First-principles data

r²SCAN molecular dynamics predicts that the recoil ejection of H from the surface of Si0.5Ge0.5(100)-(2×1), with one H on each dimer atom, then modified (added O: 13.1 per nm²) (kick along the outward normal to the H atom, which has 1 H-O bond to the surface and is outermost, 1.22 nm² cell at 0 K, one trajectory after a recoil of 6.822 eV) has a force on H at 1.53 fs (positive back toward the surface) of 4.63 eV/Å, a force on H at 3.34 fs (positive back toward the surface) of 5.67 eV/Å, a force on H at 6.22 fs (positive back toward the surface) of 2.60 eV/Å and a force on H at 12.96 fs (positive back toward the surface) of 0.40 eV/Å.